First-principles data

Task: estimate the DFT-r2SCAN result for orthorhombic ScRuMoO6 [Pmmn, orthorhombic].
Answer: average volume per atom 11 Å3/atom

Q: What does DFT-r2SCAN give for the monoclinic K2Na2VMo3O12(11-1) surface [Cc, monoclinic]?
A: The surface formation energy is 0.5 J/m².

Task: estimate the DFT-r2SCAN result for hexagonal Zn3InGaN4 [P6_3mc, hexagonal].
Answer: formation enthalpy -0.1 eV atom⁻¹

Task: estimate the r²SCAN+rVV10 result for monoclinic Co2RuSb4 [Pc, monoclinic].
Answer: formation enthalpy -0.1 eV atom⁻¹

Task: estimate the DFT-r2SCAN result for monoclinic La3Zr5Ta2 [Pm, monoclinic].
Answer: average volume per atom 27 Å3/atom

Q: What does DFT-r2SCAN give for Ca2La4Ni3N6 [I4mm]?
A: The highest magnetic moment on any atom is 0.74 μ_B and the energy change from FM to the most stable non-FM ordering is -19 meV per magnetic atom.

Q: What does r²SCANh give for NaCa6Ni3O12 [C2]?
A: The calculated Eg^dir is 1.94 eV, the calculated density is 4.20 g cm⁻³ and the energy above the convex hull of competing phases is 14 meV per atom.

Q: What does r²SCAN+U+rVV10 give for monoclinic Bi2Co2O5 [Pc, monoclinic]?
A: The average volume per atom is 14 Å3/atom.